Zn3Pt4Hf [I4/mmm] by r2SCAN => density ρ 15.77 g/cm³, E_hull (compound itself excluded from the hull) 113 meV per atom, E_coh 4.88 eV/atom, density of states at the Fermi level 0.45 per eV per atom
Sc5Si6 [Cmmm] by r2SCAN => density ρ 3.34 g/cm³, E_hull (compound itself excluded from the hull) 29 meV per atom, E_coh 5.14 eV/atom, density of states at the Fermi level 0.37 per eV per atom
yavapaiite-type BaSnP2O8 by r2SCAN => density ρ 4.34 g/cm³, E_hull (compound itself excluded from the hull) -29 meV per atom, E_coh 5.49 eV/atom; vs lab value: density 4.369 g/cm³ (single crystal, 298 K, X-ray density, single-crystal X-ray diffraction)
Nb5Se8 [C2/m] by PBEsol => density ρ 6.97 g/cm³, E_hull (compound itself excluded from the hull) 19 meV per atom, density of states at the Fermi level 0.25 per eV per atom
ReTe2 [P-1] by r2SCAN+rVV10 => density ρ 9.40 g/cm³, E_hull (compound itself excluded from the hull) 60 meV per atom, E_coh 4.44 eV/atom; vs lab value: ReTe2 (orthorhombic, Pbca): density 9.712 g/cm³ (calculated from lattice constants)
Zn2HgMgSe4 [I-4] by r2SCAN+rVV10 => density ρ 5.62 g/cm³, E_hull (compound itself excluded from the hull) 22 meV per atom, E_coh 2.91 eV/atom
Sc2Se5O13 [P-1] by r2SCAN => density ρ 4.15 g/cm³, E_hull (compound itself excluded from the hull) 0 meV per atom, E_coh 4.45 eV/atom
Ta3Te2 [I4/mmm] by r2SCAN+rVV10 => density ρ 11.86 g/cm³, E_hull (compound itself excluded from the hull) 16 meV per atom, E_coh 6.29 eV/atom, density of states at the Fermi level 0.45 per eV per atom
arsenopyrite-type RhSb2 by r2SCAN => density ρ 8.65 g/cm³, E_hull (compound itself excluded from the hull) -35 meV per atom, E_coh 4.01 eV/atom; vs lab value: density 8.85 g/cm³
Ni5Ge2 [P6_3cm] by PBEsol => density ρ 9.14 g/cm³, E_hull (compound itself excluded from the hull) 22 meV per atom, density of states at the Fermi level 0.63 per eV per atom
MnGeBr4 [C2/m] by r2SCAN+U+rVV10 => density ρ 4.40 g/cm³, E_hull (compound itself excluded from the hull) 10 meV per atom
Ga3PdMg4 [Pmm2] by r2SCAN => density ρ 4.71 g/cm³, E_hull (compound itself excluded from the hull) 30 meV per atom, E_coh 2.74 eV/atom, density of states at the Fermi level 0.30 per eV per atom
GdLiP4O12 [C2/c] by r2SCAN => density ρ 3.55 g/cm³, E_hull (compound itself excluded from the hull) -21 meV per atom, E_coh 5.61 eV/atom
Ca2CoTeO6 [P21/c] by r2SCAN+U => density ρ 5.11 g/cm³, E_hull (compound itself excluded from the hull) -16 meV per atom
zircon-type YAsO4 [I41/amd] by r2SCAN+rVV10 => density ρ 4.85 g/cm³, E_hull (compound itself excluded from the hull) 10 meV per atom, E_coh 5.78 eV/atom; vs lab value: density 4.866 g/cm³ (chernovite, single crystal, calculated from X-ray cell)
ReSn11Sr3KO16 [P1] by r2SCAN => density ρ 5.68 g/cm³, E_coh 4.64 eV/atom